Calculated properties

formula	symmetry	case	method	remark	result
Mg2ZnHgTe4	Pm	-	r2SCAN	-	transverse wave speed c_T in a polycrystalline solid 1.734 km/s; Debye temperature Θ_D from the average sound velocity 180.8 K
Ta2VO6	C2/m, no. 12	(010) surface, 7.4 Å thick layer	PBEsol	-	surface energy 0.93 J/m^2
Ca2PbSnO6	P21/c, no. 14	(010) surface, 11.6 Å thick layer	HSE06	-	ionization potential 7.19 eV
FePd5Au2	I4/mmm, no. 139	-	r2SCAN	-	a 5.660 Å; length of lattice vector c 7.650 Å
Hf3ZrTi2N6	P1, no. 1	neutral Ti vacancy (VTi) (site 1 of 2), 36-atom host supercell	PBEsol	-	density of states N(E) averaged over approximately E_F ± 0.4 eV 0.299 states/eV per atom
Cs2TiF4Cl2	C2/m	(010) surface, 13.7 Å film	r2SCAN	-	theoretical electronic band gap 3.67 eV
Hf5IrGa2	Fmmm	neutral Hf vacancy (6-fold site), 32-atom cell	HSE06	-	density of states N(E) averaged over approximately E_F ± 0.4 eV 0.688 states/eV per atom
Sr2TiCrO6	Fm-3m, no. 225	-	HSE06	-	maximum local spin moment 1.948 μ_B
Pd2NiGe4	R-3m, no. 166	(10-11) surface, 9.9 Å thick layer	HSE06	-	WF 4.61 eV
LaCuZnGa2	I-4m2, no. 119	-	PBEsol	-	density of states N(E) averaged over approximately E_F ± 0.2 eV 0.400 states/eV per atom; G_Hill 46.46 GPa; Hill Young's modulus E_H 118.9 GPa; elastic stiffness constant C11 164.6 GPa; elastic stiffness constant C12 40.25 GPa; elastic stiffness constant C13 67.18 GPa
Mg2CdO3	C2/c, no. 15	-	PBEsol	-	average bond length from Cd to its 6 closest atoms 2.295 Å
La3RhAg2In3	P-62m, no. 189	(10-10) surface, 6.5 Å thick layer	PBEsol+DMFT	-	largest local d moment surviving at long times in the paramagnet 0.042 μ_B; maximum short-time (τ = 0) d-shell moment 1.207 μ_B; effective mass enhancement 1.008
Zr4Nb4Ni	I4/mmm, no. 139	-	PBEsol	-	theoretical electronic band gap 0.00 eV
Co8Pd	I4/mmm, no. 139	Ru at the Co position (RuCo) (next to 10 Co and 2 Pd), 1 out of 24	r2SCAN	-	density of states N(E) averaged over approximately E_F ± 0.4 eV 0.796 states/eV per atom; spin polarization around the Fermi energy -64.68 %; maximum local spin moment 1.946 μ_B
Mg6La3Zn3AsP8	P31m, no. 157	dopants close together	MACE-MPA-0 (machine-learned potential)	doubtful: the cell, or its vacuum, may be too small for this result	binding energy E_b of the defect pair (negative for attraction) 0.044 eV
Ba2LaRhO6	Fm-3m, no. 225	(110) surface, 9.0 Å thick layer	r2SCAN+D3(BJ)	doubtful: it includes the strain energy of another functional's geometry	surface energy 1.33 J/m^2